Simulation summary

r2SCAN+rVV10 run on Zr2TeSe2 [Immm] finished: reflectivity at 450 nm = 36 %, reflectivity at 550 nm = 43 %, reflectivity at 633 nm = 41 %, reflectivity at 650 nm = 39 %
DFT-r2SCAN run on La3SiN3Se2 [R-3] finished: in-plane electron effective mass m*ab = 2.3 mₑ, electron effective mass along the c axis = 3.3 mₑ